Calculated properties

LaAu2AlSn [P4/nmm, #129]
functional: HSE06
computed band gap: 0.00 eV